bare Cu(111) surface, surface Cu atom (bonded to 9 Cu, and to N of the adsorbate; 0.2 Å above the adsorbate-free surface's top heavy atom; one of 2 alike) beside the adsorbed product of the step SiMe3* → SiMe2* + Me* (earlier: SiMe3(NMe2) dissociates at its bond to NMe2), coverage 1.14 per nm²; r2SCAN+rVV10 (remark: the product may have lower forms); shortest Cu–Cu bond length 2.49 Å; Cu-Cu bond length (max) 2.64 Å; Cu–N(ads) bond length 2.03 Å